Al$_{2}$Si$_{2}$O$_{7}$ (C2/m, No. 12) was studied in r²SCAN-L, where its formation energy equals -2.9 eV/atom. When Al2Si2O7 (metakaolinite) is measured, the formation enthalpy is -3.1481 eV/atom (298 K).
Pt$_{3}$Cu (P4/mmm, No. 123) was studied in HSE06 (remark: doubtful: it includes the strain energy of another functional's geometry), where its formation energy equals -0.1 eV/atom.
Within r²SCAN+SOC, V$_{3}$AgCu (I4mm, No. 107) is found to have a formation energy of 0.1 eV/atom.
Within PBEsol, SnSiGe$_{3}$O$_{9}$ (C2, No. 5) is found to have a formation energy of -1.8 eV/atom.
Within MS-PBEl, InGa$_{2}$Al$_{3}$As$_{6}$ (Pmm2, No. 25) is found to have a formation energy of -0.4 eV/atom.
Within rev-vdW-DF2, SrPt$_{3}$P (I4mm, No. 107) is found to have a formation energy of -0.8 eV/atom.
ordered Hg$_{0.25}$Zn$_{0.75}$Se$_{0.25}$Te$_{0.75}$ (R3m, No. 160) was studied in SevenNet-l3i5 (machine-learned potential), where its formation energy equals -0.4 eV/atom.
Within vdW-DF-cx, ordered Bi$_{2}$AsSe$_{1.5}$S$_{0.5}$ (Cm, No. 8) (remark: doubtful: it includes the strain energy of another functional's geometry) is found to have a formation energy of -0.2 eV/atom.
Sr$_{2}$RuRhFe$_{2}$Si$_{4}$ (C222, No. 21) was studied in r²SCAN, where its formation energy equals -0.5 eV/atom.
ZrTaSi2 (P21/m) was studied in r²SCAN+SOC, where its formation energy equals -0.7 eV/atom.
ordered CaPd$_{2}$Si$_{0.5}$Ge$_{0.5}$As (Amm2, No. 38) was studied in SCAN (remark: doubtful: it includes the strain energy of another functional's geometry), where its formation energy equals -0.9 eV/atom.
BaMo2O4 (Cmcm) was studied in r²SCAN, where its formation energy equals -2.0 eV/atom.
Within r²SCAN, Na$_{2}$HgBi (Cmcm, No. 63) is found to have a formation energy of -0.3 eV/atom.
Within LDA, BiAs$_{3}$S$_{6}$ (P2$_{1}$/m, No. 11) (remark: doubtful: it includes the strain energy of another functional's geometry) is found to have a formation energy of -0.3 eV/atom.
Within RPA@PBEsol, 1T-GeTe$_{2}$ (remark: doubtful: it includes the strain energy of another functional's geometry) is found to have a formation energy of 0.1 eV/atom.
Cu2ZrCl6 (R3) was studied in LDA (remark: doubtful: it includes the strain energy of another functional's geometry), where its formation energy equals -1.4 eV/atom.
Ni$_{10}$SnSb (C2/m, No. 12) was studied in HSE06, where its formation energy equals 0.0 eV/atom.
CdLu2SiO6 (R-3) was studied in AM05, where its formation energy equals -2.7 eV/atom.
Within RPA@r²SCAN, CuScAl$_{4}$O$_{8}$ (R3m, No. 160) is found to have a formation energy of -3.0 eV/atom.
Within r²SCAN+SOC, monoclinic WP$_{2}$ is found to have a formation energy of -0.4 eV/atom.
Within r²SCAN-L, BaAg$_{2}$Sn$_{2}$ (I4/mmm, No. 139) is found to have a formation energy of -0.4 eV/atom.
Within PBEsol, Mg2BeBN3 (P63/mmc) is found to have a formation energy of -0.9 eV/atom.
Within r²SCAN+D3(BJ), Sb$_{3}$InSe$_{2}$S$_{2}$Te$_{2}$ (Cm, No. 8) is found to have a formation energy of -0.4 eV/atom.
AlB2N2P (I-4m2) was studied in PET-OMAD-S (machine-learned potential), where its formation energy equals -0.7 eV/atom.